Simulation summary

With r²SCAN+rVV10, we obtain for SrLa2Te4 (I-42d) an E_form of -1.9 eV/atom.

With DFT (r2SCAN), we obtain for rhombohedral Cu3Mg2SbO6 (#167) an E_form of -1.7 eV/atom.

With DFT (r2SCAN), we obtain for monoclinic Lu2CoGe2 (#12) a calculated density of 10.03 g/cm3, an E_compound − E_competing phases of 12 meV per atom, a cohesive energy of 4.96 eV/atom and a DOS(E_F) of 0.47 per eV per atom.

Calculations on orthorhombic K3InP2 (#72) with hybrid DFT (HSE06) yield a theoretical E_g of 1.5 eV.

With r²SCAN+rVV10, we obtain for orthorhombic NaInSn2 (#19) a maximum directional lattice thermal conductivity at 300 K from the Boltzmann transport equation with r2SCAN of 1.08 W/m-K.

With DFT (r2SCAN), we obtain for tetragonal ZnGaAlS4 (#82) a compression modulus of 51 GPa.

Calculations on trigonal CoCuAl3 (#156) with DFT (PBEsol) yield a bulk resistivity at room temperature of 7 uOhm cm.

With DFT (r2SCAN), we obtain for tetragonal La2Ni4AlSi3 (#115) a compression modulus of 125 GPa.

Calculations on NaLiS (P4/nmm) with DFT (r2SCAN) yield a compression modulus of 38 GPa.

Calculations on NaCl-type BaO with PBEsol, with the gap widened to HSE06's yield an optical dielectric constant ε_∞ with the gap opened to match HSE06 of 3.7 and a static dielectric constant with the band gap corrected to the HSE06 value of 297.4.

With DFT (r2SCAN), we obtain for orthorhombic Li3Zn2F7 (#36) a calculated density of 3.90 g/cm3, an E_compound − E_competing phases of 30 meV per atom and a cohesive energy of 4.00 eV/atom.

With hybrid DFT (HSE06), we obtain for monoclinic KTlGeS3 (#12) a theoretical E_g of 2.4 eV.

Calculations on La2SiO5 (P21/c) with Boltzmann equation in the hybrid HSE06 yield a relative coherence contribution to the lattice thermal conductivity at 300 K (BTE, HSE06) of 16.29 %, a highest-to-lowest directional ratio of lattice thermal conductivity κ_l at 300 K obtained by solving the BTE with HSE06 of 1.36, a phonon thermal conductivity κ_ph in the direction where it is lowest, from the Boltzmann equation with HSE06 at 300 K of 2.54 W/m-K, an average phonon linewidth as a percentage of frequency at 300 K from a BTE calculation at the HSE06 level of 2.64 %, a direction-averaged lattice thermal conductivity κ_lat at 300 K from the HSE06 phonon BTE of 2.98 W/m-K and a HSE06 mean lattice thermal conductivity κ_lat at 300 K including boundary scattering in 20 nm grains of 1.6 W/m-K.

With r²SCAN+rVV10, we obtain for FeGa2Se4 (P-3m1) a shear modulus μ of 20 GPa and a Young's modulus (Y) of 52 GPa.

Calculations on tetragonal Zn3Mn9O16 (#115) with DFT (r2SCAN) yield a cell volume per atom of 11 Å³ per atom.

With DFT (r2SCAN), we obtain for Ti3H4 (Fd-3m) a total magnetic moment per atom of 0.0 μ_B/atom.